Compound, Case, Functional, Ir–Cl bond length [angstrom], Ir–OH₂ distance [angstrom]
[IrCl2(H2O)4]⁺(aq), S = 0 state in an octahedral environment, B3LYP-D4/C-PCM with no outer waters, 2.377, 2.072